Calculated properties

Q: What does r2SCAN give for a P vacancy with added F near the interface of pseudomorphic In0.5Ga0.5As on InP(001) (2.3 Å into the InP from interface 1) (remark: one site in one model; includes a wider rearrangement of the stack; not checked against measurements)?
A: The energy of reaction for passivation, with the atomic chemical potential fixed by F2 molecules and EF at the centre of the In0.5Ga0.5As band gap (negative if energy is released) is -4.13 eV and the defect passivation reaction energy from HF evolving 1/2 H2, exothermic negative, EF at midgap of In0.5Ga0.5As is -1.31 eV.

Q: What does r2SCAN give for a normal Ge–Ge bond carrying 2 additional F atoms close to the interface of GeO2 on Ge(001) (1.1 Å into the Ge from interface 1) (remark: one site in one model; not checked against measurements)?
A: The passivation energy relative to F2 molecules (negative if exothermic) with the Fermi level at Ge midgap is -6.42 eV and the passivation reaction energy (negative if exothermic) from 2 HF, releasing H2 (Fermi level at mid-gap of Ge) is -0.78 eV.

Task: estimate the r2SCAN result for an N dangling bond (back-bonded to two Si atoms) with added F near the Si3N4/Si(001) interface (4.4 Å into the amorphous Si3N4 from interface 1) (remark: one site in one model; the site was built around H, so may be tight; a lower structure may be missing; not checked against measurements).
Answer: passivation energy relative to F2 molecules (negative if exothermic) with the Fermi level at Si midgap -0.80 eV and E(products) − E(reactants) for passivation by HF yielding 1/2 H2, with εF at silicon midgap 2.01 eV

Q: What does r2SCAN give for a •N≡Si2Al dangling bond with an added F, near the interface of Si3N4 on polar-face Al0.25Ga0.75N (1.1 Å into the amorphous Si3N4 from interface 1, the metal face, (0001), of Al0.25Ga0.75N against Si3N4) (remark: one site in one model; the site was built around H, so may be tight; a lower structure may be missing; the passivant doesn't stay bonded at the defect; the defect moves or rebonds away from this site; not checked against measurements)?
A: The energy of reaction for passivation, with the atomic chemical potential fixed by F2 molecules and EF at the centre of the Al0.25Ga0.75N band gap (negative if energy is released) is -1.52 eV and the defect passivation reaction energy from HF evolving 1/2 H2, exothermic negative, EF at midgap of Al0.25Ga0.75N is 1.30 eV.

Task: estimate the r2SCAN result for oxygen-vacancy–fluorine complex near the interface of an amorphous HfO2 film on amorphous InGaZnO4 (2.0 Å into the amorphous InGaZnO4 from interface 2) (remark: one site in one model; a nearby site is lower; a lower state of another sort isn't counted; a lower structure may be missing; not checked against measurements).
Answer: energy change on passivation, atoms exchanged with F2 molecules, Fermi level at midgap of amorphous InGaZnO4 (negative if exothermic) -3.06 eV and reaction energy of passivation by HF with release of 1/2 H2, Fermi level at midgap of amorphous InGaZnO4 (negative = exothermic) -0.25 eV

Task: estimate the HSE06 result for an O vacancy with added 2 F near the interface of SiO2 on the polar faces of 4H-SiC (2.6 Å into the amorphous SiO2 from interface 1, the Si face, (0001), of 4H-SiC against SiO2) (remark: one site in one model; not checked against measurements).
Answer: ΔE_pass (molecular F2 reference, EF at 4H-SiC midgap, negative if exothermic) -8.53 eV and passivation reaction energy (negative if exothermic) from 2 HF, releasing H2 (Fermi level at mid-gap of 4H-SiC) -2.72 eV

Q: What does r2SCAN give for a near-interface V_O plus F for Al2O3 on As-terminated In0.5Ga0.5As(001) (2.8 Å into the amorphous Al2O3 from interface 1, the upper As-terminated (001) face of In0.5Ga0.5As against Al2O3) (remark: one site in one model; not checked against measurements)?
A: The energy of reaction for passivation, with the atomic chemical potential fixed by F2 molecules and EF at the centre of the In0.5Ga0.5As band gap (negative if energy is released) is -5.40 eV and the defect passivation reaction energy from HF evolving 1/2 H2, exothermic negative, EF at midgap of In0.5Ga0.5As is -2.59 eV.

Q: What does r2SCAN+rVV10 give for an S-vacancy–F complex near the interface of h-BN on a single MoS2 layer (1.5 Å into the monolayer MoS2 from interface 1) (remark: one site in one model; the defect moves or rebonds away from this site; includes a wider rearrangement of the stack; not checked against measurements)?
A: The reaction energy for passivation exchanging atoms with gas-phase F2, Fermi level at mid-gap of monolayer MoS2, exothermic negative is -3.85 eV and the passivation reaction energy (negative if exothermic) from HF, releasing 1/2 H2 (Fermi level at mid-gap of monolayer MoS2) is -1.03 eV.